Calculated properties

We ran r²SCAN on tetragonal MnFe2Zn (space group P4/mmm) and found that its shortest Fe–Fe distance is 2.55 Å, its shortest Mn–Mn distance is 2.55 Å and its shortest Zn–Zn distance is 2.55 Å.
We ran r²SCAN on tetragonal Sc4CSe3 (space group I4/mmm) and found that its closest Sc–C contact distance is 2.18 Å and its closest Sc–Se contact distance is 2.64 Å.
We ran r2SCAN+rVV10 on CaTb2Te4 (space group P2/m) and found that its closest Tb–Te contact distance is 3.03 Å and its closest Ca–Te contact distance is 3.11 Å.
When rhombohedral NiIr (space group R-3m) is calculated with r²SCAN, the closest Ni–Ir contact distance is 2.59 Å.
When orthorhombic Rb3AuSn4 (space group Pmmn) is calculated with r²SCAN, the closest Au–Sn contact distance is 2.80 Å and the closest Rb–Au contact distance is 3.54 Å.
When trigonal K3Mn2SnCl9 (space group P-3m1) is calculated with r2SCAN+U+rVV10, the closest Mn–Cl contact distance is 2.48 Å, the closest Sn–Cl contact distance is 2.75 Å and the closest K–Cl contact distance is 3.38 Å.
We ran r²SCAN on tetragonal Sc4Co3Zn (space group P4/mmm) and found that its closest Sc–Co contact distance is 2.69 Å and its closest Sc–Zn contact distance is 2.90 Å.
We ran r²SCAN on ZrVZn4 (space group F-43m) and found that its shortest Zn–Zn distance is 2.53 Å, its closest V–Zn contact distance is 2.97 Å and its closest Zr–Zn contact distance is 2.97 Å.